We ran r2SCAN molecular dynamics on one impact of a neutral 25 eV Ar atom on bare MgO(100) (incident along the normal, aimed at a point 0.1 Å from the highest atom, which is O, on a line that passes 0.09 Å from O at the top and 0.10 Å from Mg 2.1 Å below the top, slab at 0 K) (remark: not checked against measurements; the total energy wasn't well conserved; one trajectory, not a mean) and found that its kinetic energy of the reflected Ar is 3.58 eV and its share of its energy that the reflected Ar keeps is 14.3 %.
We ran DFT (LDA) on tetragonal (P42/nmc) HfO2 with S on 3.12% of the anion sites (stress-free, Hf32O62S2 cell) (remark: the same calculation in r2SCAN+rVV10 missed its lab check; the tetragonal cell is distorted, and is tetragonal only on average) and found that its mean static permittivity (at fixed strain) is 28.2, its lowest principal static permittivity (at fixed strain) is 23.7, its middle principal static permittivity (at fixed strain) is 28.7 and its highest principal static permittivity (at fixed strain) is 32.3.
When a surface Ti atom (bonded to H and 8 Si, and to C of the adsorbate; level with the adsorbate-free surface's top heavy atom) beside intact adsorbed dicobalt hexacarbonyl tert-butylacetylene on pristine (001) facet of C54-type TiSi2 (coverage 0.64 per nm²) is calculated with r2SCAN ΔSCF on r2SCAN+rVV10 geometries (remark: its lab check passed, but had no case like this; the thin slab distorts; the surface is metastable, as it has a lower form; partly dissociated, with a bond stretched by over 18%; its calibration, in a metal, may not carry over), the core-level Ti 2p3/2 binding energy (from the Fermi level, calibrated to one measured line) is 453.75 eV.
When a Si atom (in C3H9Si; bonded to 3 C, and to O of the surface) of the adsorbed product of the step O-H* + SiMe3(NMe2) → O-SiMe3* + HNMe2 on hydroxylated α-Al2O3(0001) substrate with 5.1 × 10¹⁴ terminal and 5.1 × 10¹⁴ bridging OH groups per cm² (coverage 0.73 per nm²) is calculated with r2SCAN on r2SCAN+rVV10 geometries (remark: the product may have lower forms), the Bader charge of Si (ground state) is 2.92 e, the Bader charge of Si (with the core hole, counting its charge) is 2.29 e and the adsorbate's gain of Bader electrons with the core hole (which overstates the charge transfer) is 0.21.